Computed values

Ti-for-Ru substitution at the Σ7 [-111] (321) symmetrical tilt GB of RuAl (CsCl prototype), with 1.0 solute atoms per square nanometre by RPBE (remark: not checked against measurements) → segregation energy from the same sort of site in bulk RuAl (negative if bound) at the most stable site -0.60 eV